- Li₂HgBr₄(311) surface (Fd3̄m): HSE06, as a correction to r²SCAN+rVV10 ionisation energy calculated with HSE06 7.81 eV, hybrid-functional (HSE06) electron affinity at the most stable facet 4.94 eV
- BaSnF₆(112̄0) surface (R3̄), against: Si: HSE06, as a correction to r²SCAN+rVV10 ionisation energy calculated with HSE06 11.12 eV, HSE06 electron affinity 3.28 eV
- Nb₂MoO₈(100) surface (Cmcm): HSE06, as a correction to r²SCAN+rVV10 (remark: about 1.0 eV less on a face of like energy; a learned potential puts a cut that couldn't be used 0.06 J/m² lower; the crystal distorts in a learned potential) ionisation energy calculated with HSE06 8.78 eV, hybrid-functional (HSE06) electron affinity at the most stable facet 6.44 eV
- GaVI₂Cl(010) surface (Cmcm), against: Si: HSE06, as a correction to r²SCAN+rVV10 ionisation energy calculated with HSE06 5.11 eV, HSE06 electron affinity 2.37 eV
- Rb₃CuO₂(102) surface (P4₁2₁2): HSE06, as a correction to r²SCAN+rVV10 (remark: about 0.5 eV less on a face of like energy) ionisation energy calculated with HSE06 2.08 eV, hybrid-functional (HSE06) electron affinity at the most stable facet -1.00 eV
- Na₂SrO₂(0001) surface (P3̄m1): HSE06, as a correction to r²SCAN+rVV10 ionisation energy calculated with HSE06 3.26 eV, HSE06 electron affinity -1.08 eV
- Cs₂Mg₂AlSbTe₃(010) surface (Cm): HSE06, as a correction to r²SCAN+rVV10 ionisation energy calculated with HSE06 2.53 eV, hybrid-functional (HSE06) electron affinity at the most stable facet 0.21 eV
- Cs₈Li₅Cu₃Te₈(001) surface (P4̄m2): HSE06, as a correction to r²SCAN+rVV10 ionisation energy calculated with HSE06 2.11 eV, hybrid-functional (HSE06) electron affinity at the most stable facet 0.01 eV
- PbSn₉O₂₀(301) surface (P2/m), against: water: HSE06, as a correction to r²SCAN+rVV10 ionisation energy calculated with HSE06 9.05 eV, HSE06 electron affinity 6.58 eV
- Ba2Sr2Cu2MgScO5TeSeF (P4/nmm), (001) surface: HSE06, as a correction to r²SCAN+rVV10 ionisation energy calculated with HSE06 2.37 eV, hybrid-functional (HSE06) electron affinity at the most stable facet -0.14 eV
- ZnV2O6 (Pbcn), (010) surface: HSE06, as a correction to r²SCAN+rVV10 ionisation energy calculated with HSE06 9.32 eV, hybrid-functional (HSE06) electron affinity at the most stable facet 5.83 eV
- WBS₄(001) surface (P2₁), atoms: as cut, against: water: HSE06, as a correction to r²SCAN+rVV10 ionisation energy calculated with HSE06 5.94 eV, HSE06 electron affinity 3.49 eV
- delafossite YCuO₂(011̄2) surface (R3̄m), against: GaAs: HSE06, as a correction to r²SCAN+rVV10 ionisation energy calculated with HSE06 5.30 eV, HSE06 electron affinity 1.37 eV
- AcTaO₄(010) surface (C2/c), against: InP: HSE06, as a correction to r²SCAN ionisation energy calculated with HSE06 7.51 eV, HSE06 electron affinity 1.69 eV
- Ni₃(Se₂O₇)(SeO₄)₂(001) surface (C2/c): HSE06, as a correction to r²SCAN+U+rVV10 ionisation energy calculated with HSE06 7.83 eV, hybrid-functional (HSE06) electron affinity at the most stable facet 3.62 eV
- Sc₄Cr₅MoO₂₄(001) surface (P1): HSE06, as a correction to r²SCAN+rVV10 ionisation energy calculated with HSE06 9.78 eV, hybrid-functional (HSE06) electron affinity at the most stable facet 6.62 eV
- ordered Ge₀.₁₂₅Si₀.₈₇₅C(112̄0) surface (P6₃mc), against: water: HSE06, as a correction to r²SCAN+rVV10 ionisation energy calculated with HSE06 6.35 eV, HSE06 electron affinity 3.25 eV
- VO(AsO₄) (P4/n), (001) slab: HSE06, as a correction to r²SCAN+rVV10 ionisation energy calculated with HSE06 9.26 eV, hybrid-functional (HSE06) electron affinity at the most stable facet 5.45 eV
- NiTc₂O₈(0001) surface (P3̄m1): HSE06, with the vacuum from r²SCAN+rVV10 ionisation energy calculated with HSE06 9.37 eV, hybrid-functional (HSE06) electron affinity at the most stable facet 5.19 eV
- Cs₂O(0001) surface (P6₃/mmc): HSE06, as a correction to r²SCAN+rVV10 (remark: the crystal distorts in a learned potential) ionisation energy calculated with HSE06 1.90 eV, hybrid-functional (HSE06) electron affinity at the most stable facet -0.43 eV [observed: Cs2O (phase not stated): electron affinity 0.6 eV (approximate, layer in S-1 photocathode)]
- In(NO₃)(OH)F(001) surface (C2/m): HSE06, as a correction to r²SCAN+rVV10 (remark: the crystal distorts in a learned potential) ionisation energy calculated with HSE06 8.89 eV, hybrid-functional (HSE06) electron affinity at the most stable facet 3.71 eV
- NiGaF₇(001) surface (Pmma): HSE06, as a correction to r²SCAN+rVV10 ionisation energy calculated with HSE06 11.69 eV, HSE06 electron affinity 9.13 eV
- CsLaO₂(0001) surface (P6₃/mmc): HSE06, as a correction to r²SCAN+rVV10 ionisation energy calculated with HSE06 2.75 eV, HSE06 electron affinity -1.53 eV
- Cs2PtTe2S (P-1), (001) surface, against: water: HSE06, as a correction to r²SCAN+rVV10 ionisation energy calculated with HSE06 3.48 eV, HSE06 electron affinity 1.77 eV
- LiAgF₄(110) surface (Cmc2₁): HSE06, as a correction to r²SCAN+rVV10 ionisation energy calculated with HSE06 10.30 eV, hybrid-functional (HSE06) electron affinity at the most stable facet 6.82 eV
- TlAgThS₃(010) surface (Cmcm): HSE06, as a correction to r²SCAN ionisation energy calculated with HSE06 5.47 eV, HSE06 electron affinity 2.73 eV
- Ac2SiO4Te (Pbcm), (010) surface: HSE06, as a correction to r²SCAN+rVV10 ionisation energy calculated with HSE06 5.25 eV, HSE06 electron affinity 1.79 eV
- TiWO2(PO4)2 (P4/n), (001) surface: HSE06, as a correction to r²SCAN+U+rVV10 ionisation energy calculated with HSE06 9.54 eV, hybrid-functional (HSE06) electron affinity at the most stable facet 5.29 eV
- Cu2BeSiS4 (I-4), (112) surface, against: water: HSE06, as a correction to r²SCAN+rVV10 (remark: from the mean of two faces 0.9 eV apart; a learned potential puts a cut that couldn't be used 0.11 J/m² lower) ionisation energy calculated with HSE06 7.07 eV, HSE06 electron affinity 4.08 eV
- BiO(NO3) (P21/c), (100) surface: HSE06, as a correction to r²SCAN+rVV10 ionisation energy calculated with HSE06 8.16 eV, hybrid-functional (HSE06) electron affinity at the most stable facet 4.19 eV
- ScVO₄(110) surface (C2/m): HSE06, as a correction to r²SCAN+rVV10 ionisation energy calculated with HSE06 7.78 eV, hybrid-functional (HSE06) electron affinity at the most stable facet 3.38 eV
- Li2TiSnO2(AsO4)2 (P21/m), (001) surface, against: Si: HSE06, as a correction to r²SCAN+rVV10 (remark: from the mean of two faces 0.6 eV apart; about 1.2 eV more on a face of like energy) ionisation energy calculated with HSE06 7.85 eV, HSE06 electron affinity 3.11 eV